Calculated properties

According to r2SCAN+rVV10, orthorhombic Y4GeSe2 [Cmcm, No. 63] has a mean Bader effective charge QB of Y of 1.47 e, a mean Bader effective charge QB of Ge of -2.36 e and a mean Bader effective charge QB of Se of -1.76 e.
At the r2SCAN+rVV10 level, ReF7 [P-1] shows a mean Bader effective charge QB of Re of 3.54 e and a mean Bader effective charge QB of F of -0.51 e.
According to r2SCAN+U+rVV10, monoclinic FeP5O15 [P21/m, No. 11] has a mean Bader effective charge QB of Fe of 2.10 e, a mean Bader effective charge QB of P of 3.88 e and a mean Bader effective charge QB of O of -1.43 e.
According to r2SCAN meta-GGA, Na3In3GeO8 [R-3m] has a mean Bader effective charge QB of Na of 0.87 e, a mean Bader effective charge QB of In of 1.90 e, a mean Bader effective charge QB of Ge of 2.43 e and a mean Bader effective charge QB of O of -1.34 e.
At the r2SCAN+U level, BaMnRuO6 [P312] shows a mean Bader effective charge QB of Ba of 1.71 e, a mean Bader effective charge QB of Mn of 2.01 e, a mean Bader effective charge QB of Ru of 2.24 e and a mean Bader effective charge QB of O of -0.99 e.
According to r2SCAN meta-GGA, monoclinic Pd7Pt3 [C2/m, No. 12] has a mean Bader effective charge QB of Pd of 0.08 e and a mean Bader effective charge QB of Pt of -0.19 e.
According to r2SCAN meta-GGA, orthorhombic Y7SbS5 [Cmcm, No. 63] has a mean Bader effective charge QB of Y of 1.57 e, a mean Bader effective charge QB of Sb of -2.17 e and a mean Bader effective charge QB of S of -1.74 e.
According to r2SCAN+U, CaNi2O4 [Pnma] has a mean Bader effective charge QB of Ca of 1.56 e, a mean Bader effective charge QB of Ni of 1.42 e and a mean Bader effective charge QB of O of -1.10 e.
At the r2SCAN+rVV10 level, C8H20O4P2Se5 [P-1] shows a mean Bader effective charge QB of C of 0.20 e, a mean Bader effective charge QB of H of 0.04 e, a mean Bader effective charge QB of P of 2.08 e, a mean Bader effective charge QB of O of -1.36 e and a mean Bader effective charge QB of Se of -0.22 e.
At the r2SCAN meta-GGA level, monoclinic Ba2Cd(BO3)2 [C2/m, No. 12] shows a mean Bader effective charge QB of Ba of 1.62 e, a mean Bader effective charge QB of Cd of 1.37 e, a mean Bader effective charge QB of B of 2.39 e and a mean Bader effective charge QB of O of -1.56 e.
According to r2SCAN meta-GGA, tetragonal Ti4NiSb2 [I4/mcm, No. 140] has a mean Bader effective charge QB of Ti of 1.11 e, a mean Bader effective charge QB of Ni of -1.67 e and a mean Bader effective charge QB of Sb of -1.39 e.
According to r2SCAN meta-GGA, CaPt3Al6 [P21/m] has a mean Bader effective charge QB of Ca of 1.39 e, a mean Bader effective charge QB of Pt of -4.00 e and a mean Bader effective charge QB of Al of 1.77 e.